zinc-blende ZnS (F-43m), Cd migration by the vacancy mechanism, path: the lowest for long-range travel, on Zn's site, paired with a vacancy of Zn, charge -2 by PBEsol (remark: a rival form or path lies close; not checked against measurements) -> migration volume (positive if pressure raises the barrier) -2.9 Å^3, strain derivative of the migration barrier for biaxial strain in the (001) plane (tensile positive), minimum over orientations -28 meV/%, strain derivative of the migration barrier for biaxial strain in the (001) plane (tensile positive), maximum over orientations 90 meV/%, minimum strain derivative of the migration barrier over orientations, uniaxial stress along [110] (tensile strain positive) -16 meV/%, max. dE_m/dε over orientations (uniaxial stress ∥ [110], tensile ε > 0) 66 meV/%